SevenNet-l3i5 (machine-learned potential) gives HfNb<sub>3</sub>O<sub>8</sub> (space group I-42m, tetragonal) a heat of formation of -2.59 eV/atom. DFT-PBEsol predicts that Pb<sub>2</sub>HfSnO<sub>6</sub> (space group P4/mmm, tetragonal) (remark: doubtful: it includes the strain energy of another functional's geometry) has a heat of formation of -2.07 eV/atom. SCAN gives CsInHf2O6 (space group P4/mmm) (remark: doubtful: it includes the strain energy of another functional's geometry) a heat of formation of -2.72 eV/atom. r²SCAN+D3(BJ) gives ordered In<sub>0.25</sub>Ga<sub>0.75</sub>Te (space group P3m1, trigonal) (remark: doubtful: it includes the strain energy of another functional's geometry) a heat of formation of -0.41 eV/atom. DFT-PBEsol predicts that Ba<sub>2</sub>ZrTe<sub>4</sub> (space group I4/mmm, tetragonal) has a heat of formation of -1.30 eV/atom. r²SCAN+SOC predicts that ordered Si<sub>0.25</sub>Ge<sub>0.75</sub> (space group P3m1, trigonal) (remark: doubtful: it includes the strain energy of another functional's geometry) has a heat of formation of 0.02 eV/atom. RPBE+SOC gives a nanosheet of WNbSSe<sub>3</sub> (remark: doubtful: it includes the strain energy of another functional's geometry) a heat of formation of -0.64 eV/atom. PET-OMat-S (machine-learned potential) gives copper chromium disulfide (CuCrS<sub>2</sub>) (space group R-3m, rhombohedral) a heat of formation of -0.50 eV/atom.